DFT results

YBO3 (yttrium borate) (#63) by HSE -> calculated Eg^dir 7.12 eV, calculated band gap with SOC 7.08 eV
Cl6CoKSc (#5) by HSE -> calculated Eg^dir 4.58 eV
F7PaTl3 (#8) by HSE -> calculated Eg^dir 2.00 eV
AgIrLa2O6 (#148) by HSE -> calculated Eg^dir 1.34 eV
S8Si2SrY2 (#9) by HSE -> calculated Eg^dir 3.85 eV, calculated band gap with SOC 3.83 eV
K3SnSb3 (Cm) by HSE -> calculated Eg^dir 0.19 eV, calculated band gap with SOC 0.12 eV, calculated minimum direct band gap with spin-orbit coupling 0.14 eV
K2Ac2NpS6 (C2/m) by HSE -> calculated Eg^dir 2.80 eV
cubic double perovskite Sr2CdWO6 (Fm-3m) by HSE -> calculated Eg^dir 4.65 eV, calculated band gap with SOC 4.37 eV, calculated minimum direct band gap with spin-orbit coupling 4.45 eV
LiY2FeO6 (R-3) by HSE -> calculated Eg^dir 2.62 eV
Ba2SbI (R-3m) by HSE -> calculated Eg^dir 1.60 eV, calculated band gap with SOC 1.34 eV, calculated minimum direct band gap with spin-orbit coupling 1.49 eV
Na4P2S6 (sodium hexathiohypodiphosphate) (#12) by GW (G0W0@r2SCAN) -> calculated Eg^dir 5.31 eV, QP weight at the VBM 0.78, Z(CBM) 0.81
CuRhSiS4 (Imma) by HSE -> calculated Eg^dir 1.80 eV, calculated band gap with SOC 1.80 eV
AcCaPS (#160) by HSE -> calculated Eg^dir 1.88 eV, calculated band gap with SOC 1.54 eV, calculated minimum direct band gap with spin-orbit coupling 1.85 eV
AgCu2F8La (#82) by r2SCAN+U -> calculated Eg^dir 1.78 eV
NaCoScCl6 (P-31c) by HSE -> calculated Eg^dir 4.43 eV
C13H10Cl2N2O (C2/c) by HSE -> calculated Eg^dir 4.46 eV, calculated band gap with SOC 4.33 eV
Cl8InTi2 (#12) by HSE -> calculated Eg^dir 0.30 eV
RbPa2Br11 (I4/mcm) by r2SCAN+rVV10 -> calculated Eg^dir 2.22 eV, calculated band gap with SOC 1.99 eV
AlPoCl (Pnnm) by HSE -> calculated Eg^dir 3.03 eV, calculated band gap with SOC 2.39 eV, calculated minimum direct band gap with spin-orbit coupling 2.39 eV
Tl5AtBr8 (I-4) by r2SCAN+rVV10 -> calculated Eg^dir 1.20 eV, calculated band gap with SOC 0.92 eV, calculated minimum direct band gap with spin-orbit coupling 0.92 eV
MnSe4SiTl2 (#121) by HSE -> calculated Eg^dir 1.09 eV, calculated band gap with SOC 0.85 eV
CoI6U (#2) by HSE -> calculated Eg^dir 2.50 eV
Cs2CdBr4 (cesium tetrabromocadmate) (#62) by HSE -> calculated Eg^dir 4.51 eV, calculated band gap with SOC 4.42 eV
F8H2Na2Rh (#12) by HSE -> calculated Eg^dir 2.49 eV
C8H7CoN3O2S2 (P-1) by HSE -> calculated Eg^dir 3.59 eV
C28H34N4O2 (#2) by r2SCAN+rVV10 -> calculated Eg^dir 1.96 eV
Br2I2Ta (#71) by HSE -> calculated Eg^dir 1.84 eV, calculated band gap with SOC 1.75 eV, calculated minimum direct band gap with spin-orbit coupling 1.75 eV
K2IrF6 (P-3m1) by HSE -> calculated Eg^dir 2.16 eV
Cl5Fr2Ga (#107) by HSE -> calculated Eg^dir 4.90 eV, calculated band gap with SOC 4.89 eV, calculated minimum direct band gap with spin-orbit coupling 4.89 eV
CdF6GeHg2 (#12) by r2SCAN+rVV10 -> calculated Eg^dir 2.78 eV, calculated band gap with SOC 2.64 eV
Bi2CoO6Zn (#146) by HSE -> calculated Eg^dir 1.11 eV, calculated band gap with SOC 0.89 eV
CeI6KLi2 (#146) by HSE -> calculated Eg^dir 4.17 eV